Computed values

* Sr2GeN2 (space group Cmce, #64): r²SCAN+rVV10 unscreened plasma frequency along b 0.28 eV, c-axis plasma energy ħω_p 0.61 eV, maximum directional plasma frequency ωp,max 1.06 eV
* La2TeBr2 (space group R-3m): r²SCAN+rVV10 unscreened plasma frequency along b 3.70 eV, c-axis plasma energy ħω_p 0.18 eV, maximum directional plasma frequency ωp,max 3.70 eV
* NbS3-HP (space group P21/m, #11): r²SCAN+rVV10 unscreened plasma frequency along b 3.28 eV, c-axis plasma energy ħω_p 0.25 eV, maximum directional plasma frequency ωp,max 3.28 eV
* BaNiO3-type BaZrSe3: r²SCAN+rVV10 unscreened plasma frequency along b 0.42 eV, c-axis plasma energy ħω_p 0.35 eV, maximum directional plasma frequency ωp,max 0.42 eV
* Ba3Zn2As4 (space group C2/m): r²SCAN+rVV10 unscreened plasma frequency along b 1.12 eV, c-axis plasma energy ħω_p 1.22 eV, maximum directional plasma frequency ωp,max 1.22 eV
* Hg3AsF6 (space group P-31m): r²SCAN+rVV10 unscreened plasma frequency along b 7.18 eV, c-axis plasma energy ħω_p 0.10 eV, maximum directional plasma frequency ωp,max 7.18 eV
* Ba2TaS4 (space group I4/mmm, #139): r²SCAN+rVV10 unscreened plasma frequency along b 3.19 eV, c-axis plasma energy ħω_p 0.29 eV, maximum directional plasma frequency ωp,max 3.19 eV